antiperovskite Li3OCl: calculated and measured properties

Lattice constant a. Calculations give 3.774 Å with LDA, 3.841 Å with PBEsol and 3.838 Å with r2SCAN. Measurements give 3.91 Å (antiperovskite).